Simulation summary

(101)-oriented alpha-cristobalite SiO$_2$ with a silanol number of 4.9 OH/nm2 (all single silanols), reaction O-H* + SiMe3(NHSiMe3) + MeNH2 → O-SiMe3* + SiMe3(NH2) + MeNH2 (first ligand exchange), computational cell spanning 1.63 nm^2 | HSE06-D3(BJ)//r2SCAN+rVV10 (remark: r2SCAN+rVV10 missed its lab check on barriers; a higher saddle may lie on the way; a lower path may exist; the saddle covers only a later part of the step; the saddle covers only part of the step) | reverse barrier from an intermediate 0.10 eV
vacuum-separated HfO$_2$ (010) slab containing 6 cation planes and constructed from the non-centrosymmetric orthorhombic structure (space group Pca2_1), bulk P along [001], NH-substituted surfaces (2 O replaced per 26 Å² on each) | one-shot HSE06 on r2SCAN+rVV10 orbitals and geometries (remark: not checked against measurements; the bare film is only metastable; sensitive to the arrangement of H) | IE shift vs. bare film (from bulk E$_v$, avg. of both faces) -1.62 eV
α-Al2O3 [R-3c], Cl on O's site next to Ge on Al's site, charge -1, spin 1/2, about C1 symmetry, nucleus: Cl with 3 Al at 2.12 to 2.22 Å and 1 Ge at 2.65 Å, part of the defect, 2.65 Å from the atom with the most spin | r2SCAN on HSE06 geometries (remark: the isotropic part lacks core polarization; in a test radical the isotropic part was over 25% off the all-electron value) | a$_{iso}$(³⁵Cl) 38.0 MHz | anisotropic ³⁵Cl hyperfine parameter b (A∥ = a + 2b) 4.52 MHz
(0001) surface of ruthenium with every fcc hollow occupied by one hydrogen atom, C atom (bonded to 2 H, N and C) of intact adsorbed (3-aminopropyl)triethoxysilane, coverage = 0.63/nm2 | r2SCAN ΔSCF on r2SCAN+rVV10 geometries (remark: its lab check passed, but had no case like this; at best metastable, as a reacted form is lower) | C 1s binding energy (referenced to the Fermi level, calibrated to one measured line) 285.54 eV
zinc-blende GaP [F-43m], O on P's site next to Zn on Ga's site, charge -1, spin 1/2, about Cs symmetry, nucleus: O with 2 Ga at 1.94 Å and 1 Zn at 2.12 Å, part of the defect, 2.75 Å from the atom with the most spin | HSE06 (remark: this charge is never the stable one) | isotropic hyperfine parameter a for ¹⁷O -177 MHz | anisotropic ¹⁷O hyperfine coupling constant b (A∥ = a + 2b) -8.43 MHz | ¹⁷O nuclear quadrupole coupling e²Qq/h 5.41 MHz | asymmetry parameter η 0.61 | spin density integrated over the atom's Voronoi cell 0.102 electrons | atomic s spin population ρ$_s$ (PAW sphere) 0.019 electrons
a-Nb$_2$O$_5$, reaction Nb-O + NH3 → Nb-NH2 + H-O of one molecule with one Nb-O bond, in the activated complex formed at one typical 2.01 Å bond, where the attacked Nb has 5 O ligands and the departing O binds 3 Nb at 105° and 124° to that bond | r2SCAN+rVV10 (remark: a learned potential made the glass; other bonds change too) | Bader atomic charge Q of the attacked niobium centre 2.73 e | Bader charge on the leaving O atom -1.22 e | q$_{Bader}$(N of the molecule) -1.33 e | transferred-H Bader charge 0.63 e
a single Sn adatom on Au(100) | RPBE (remark: the same calculation in r2SCAN+rVV10 missed its lab check on barriers) | surface migration energy by the hopping mechanism, easiest direction 0.636 eV
amorphous InGaZnO4, O atom (neighbours Ga at 1.84 Å (which has 4 O), Zn at 1.91 Å (4 O), Zn at 1.91 Å (4 O); 3.47 Å from the defect) at an O vacancy with one H 4.1 Å away (charge -1; as H on metal; the missing O was bonded to 2 Ga and 1 Zn; the metals nearest to the vacant site are In at 2.0 Å, In at 2.1 Å, In at 2.4 Å, Ga at 2.8 Å and Ga at 3.5 Å) | LAK ΔSCF on r2SCAN geometries (remark: not checked against measurements; a learned potential made the glass; it may ionize in a larger cell; metals trap two of the electrons, and in HSE06 such forms are almost never as stable as charge +1; without the cell's charged background, about 0.2 eV higher per unit of positive charge) | E$_B$(O 1s) − ⟨E$_B$(O 1s, defect-free film)⟩ -0.48 eV